α-cristobalite SiO2(101) with 4.9 single silanols per nm², Si atom (in H3O2Si; bonded to 2 H and O, and to O of the surface) of the adsorbed product of the step O-SiH3* + H2O2 → O-SiH2(OOH)* + H2 (earlier: SiH3(NiPr2) binds at O-H and loses NiPr2 as HNiPr2), coverage 0.61 per nm² / HSE06 ΔSCF on r²SCAN+rVV10 geometries (remark: not checked against measurements; the product may have lower forms) / core-level Si 2p3/2 binding-energy shift (relative to Si bonded to 3 H and N in gaseous SiH3(NiPr2)) 1.41 eV
hydroxyl-covered monoclinic HfO2(001) with a bridging OH density of 7.6 × 10¹⁴ cm⁻², Si atom (in Cl5Si2; bonded to 3 Cl and Si) of the adsorbed product of the step O-H* + Si2Cl6 → O-Si(SiCl3)Cl2* + HCl (SiCl3 = trichlorosilyl), surface coverage 0.95 nm⁻² / PBEsol ΔSCF on r²SCAN+rVV10 geometries (remark: not checked against measurements; the product may have lower forms) / core-level Si 2p3/2 binding-energy shift (relative to Si bonded to 3 Cl and Si in gaseous Si2Cl6) -2.07 eV
bare Pnma-NiSi(010) (shortest cell edge along b), Si atom (bonded to O and 3 C) of intact adsorbed SiMe3(OH), surface coverage 0.89 nm⁻² / PBEsol ΔSCF on r²SCAN+rVV10 geometries (remark: not checked against measurements; the thin slab distorts; the surface is metastable, as it has a lower form; the hole is probably overscreened in this small cell) / core-level Si 2p3/2 binding-energy shift (relative to Si bonded to O and 3 C in gaseous SiMe3(OH), after adding the adsorbate-free surface's work function) 0.17 eV
bare Cu(111) surface, Si atom (bonded to 2 F, and to 3 Cu of the surface) of intact adsorbed SiF2, surface coverage 1.14 nm⁻² / r²SCAN ΔSCF on r²SCAN+rVV10 geometries (remark: not checked against measurements) / core-level Si 2p3/2 binding-energy shift (relative to Si bonded to 2 F in gaseous SiF2, after adding the adsorbate-free surface's work function) -4.48 eV / initial-state part of the Si 2p3/2 shift (relative to Si bonded to 2 F in gaseous SiF2, after adding the adsorbate-free surface's work function) 0.31 eV / final-state (screening) part of the Si 2p3/2 shift (relative to Si bonded to 2 F in gaseous SiF2, after adding the adsorbate-free surface's work function) -4.79 eV
Mo(110), with half a layer of O in threefold hollows (2×1), Si atom (bonded to 4 O) of intact adsorbed Si(OEt)4, coverage 0.89 per nm² / RPBE ΔSCF on r²SCAN+rVV10 geometries (remark: not checked against measurements; at best metastable, as a reacted form is lower) / core-level Si 2p3/2 binding-energy shift (relative to Si bonded to 4 O in gaseous Si(OEt)4, after adding the adsorbate-free surface's work function) 0.48 eV
GaN(0001) with 75% OH and 25% H2O on the top-layer Ga sites, Si atom (in SiH3; bonded to 3 H, and to O of the surface) of the adsorbed product of the step O-H* + SiH3(NiPr2) → O-SiH3* + HNiPr2, surface coverage 0.95 nm⁻² / PBEsol ΔSCF on r²SCAN+rVV10 geometries (remark: not checked against measurements; the slab has an unscreened polarization field; the surface is metastable, as it has a lower form; the product may have lower forms) / core-level Si 2p3/2 binding-energy shift (relative to Si bonded to 3 H and N in gaseous SiH3(NiPr2)) -0.66 eV
OH/H-terminated Si0.5Ge0.5(100) (OH on Si and H on Ge of each dimer, alternating sides along the row), Si atom (in SiH3; bonded to 3 H, and to O of the surface) of reacted Si2H6 (split into SiH3 (on Si) and H4OSi (with OH from the slab, with no bond to the surface)), surface coverage 0.82 nm⁻² / PBEsol ΔSCF on r²SCAN+rVV10 geometries (remark: not checked against measurements; one random arrangement of the alloy; other products may be lower) / core-level Si 2p3/2 binding-energy shift (relative to Si bonded to 3 H and Si in gaseous Si2H6) -0.21 eV
bare β-Si3N4 (0001) surface, Si atom (bonded to 3 H and Si; 2.5 Å above the adsorbate-free surface's top heavy atom) of intact adsorbed Si2H6, surface coverage 0.67 nm⁻² / HSE06 ΔSCF on r²SCAN+rVV10 geometries (remark: not checked against measurements; the surface is metastable, as it has a lower form; at best metastable, as a reacted form is lower) / core-level Si 2p3/2 binding-energy shift (relative to Si bonded to 3 H and Si in gaseous Si2H6) -0.49 eV